Computed values

Crystal & Space group & Case & Theory & Remark & Result \\
\hline
ordered Al$_{0.25}$In$_{0.75}$P$_{0.25}$As$_{0.25}$Sb$_{0.5}$ & Cm, #8 & - & HSE06 & - & volume 29 Å³ per atom \\
Cu2AlBSe4 & I-4 & - & PET-MAD-S 1.6 (machine-learned potential) & - & elastic constant C44 49.31 GPa; Poisson's ratio (Hill average) 0.289; longitudinal speed of sound in a polycrystal 4.882 km/s; transverse speed of sound in a polycrystal 2.660 km/s; elastic Debye temperature 329.7 K \\
Al2GaB6 & R-3m & - & r2SCAN & - & density of states within about 0.2 eV of the Fermi level 0.118 states/eV per atom \\
SrCaAl & P4/nmm, #129 & - & r2SCAN & - & calculated band gap 0.0 eV \\
ordered W$_{0.75}$Mo$_{0.25}$S$_{0.5}$Se$_{1.5}$ & P3m1, #156 & (0001)-plane biaxial strain: +1.5% & GFN1-xTB (tight binding) & doubtful: it relaxed to a cell whose proportions differ from the given one's by over 8%; without LO-TO splitting & top optical phonon 425 cm⁻¹ \\
Ni2GeSb & P-6m2 & - & HSE06 & - & bulk modulus 138 GPa \\
CrGa2S4 & P-3m1 & -1.5% biaxial strain in the (0001) plane & r2SCAN+rVV10 & - & net moment 0.6 μB per atom \\
Li$_2$MgSnSe$_3$S & P1, #1 & - & HSE06 & - & calculated band gap 3.0 eV \\
Zn4Sn2TeSe5 & C2/m & - & r2SCAN & - & mean distance from the Zn site to its 6 nearest neighbours 2.748 Å \\
Cr$_2$FeAl & Pmmm, #47 & (001)-plane biaxial strain: +2.4% & PBEsol & doubtful & volume 12 Å³ per atom \\
BeCu$_2$SnSe$_2$S$_2$ & C2, #5 & - & PBEsol & doubtful: the gap is so narrow that the bands may be inverted & mean electron mass 0.08 electron masses \\
ordered In$_{0.6}$Ga$_{0.2}$Al$_{0.2}$As & Cm, #8 & - & r2SCAN-L & - & volume 26 Å³ per atom \\
ordered GaMo$_{0.5}$W$_{0.5}$O$_4$F & P$\bar{4}$m2, #115 & uniaxial [100] strain of -0.8% & HSE06 & - & calculated smallest direct gap 4.952 eV; energy relative to the unstrained cell 0.430 meV/atom; uniaxial stress, positive in tension -1.340 GPa \\
TiWCN & I4$_1$md, #109 & - & HSE06 & without LO-TO splitting & top optical phonon 706 cm⁻¹ \\
Li$_2$HfI$_6$ & P$\bar{3}$1m, #162 & - & r2SCAN+D3(BJ) & - & calculated band gap 2.5 eV \\
TiRu$_5$ & Cmmm, #65 & - & HSE06 & without LO-TO splitting & top optical phonon 257 cm⁻¹ \\
Ca$_2$PtH$_4$ & I4/mmm, #139 & - & PET-OMat-S (machine-learned potential) & - & energy of formation -0.6 eV per atom \\
Cs$_2$AuPbF$_6$ & Fm$\bar{3}$m, #225 & - & LAK & - & density of states within about 0.2 eV of the Fermi level 0.177 states/eV per atom \\
ordered In$_{0.5}$Ga$_{0.5}$As$_{0.5}$P$_{0.5}$ & I2$_1$2$_1$2$_1$, #24 & - & r2SCAN & without LO-TO splitting & top optical phonon 344 cm⁻¹ \\
ordered Ge$_{0.5}$Sn$_{0.5}$PbC & I$\bar{4}$m2, #119 & - & HSE06 & - & energy of formation 1.1 eV per atom \\
V$_3$MoSi$_2$ & Cmmm, #65 & - & PET-OMAD-S (machine-learned potential) & - & energy of formation -0.4 eV per atom \\
TaMo$_5$ & P2/m, #10 & uniaxial [100] strain of +1% & r2SCAN & - & lowest optical phonon at the zone centre (negative if imaginary) 162.4 cm⁻¹ \\
K$_5$AuO$_2$Se & P4/mmm, #123 & - & BLYP & without LO-TO splitting & top optical phonon 543 cm⁻¹ \\
ordered Mo$_{0.75}$W$_{0.25}$SSe & P1, #1 & - & rev-vdW-DF2 & doubtful: it includes the strain energy of another functional's geometry & energy of mixing from MoSSe and WSSe in the Cm structure -4.808 meV/atom \\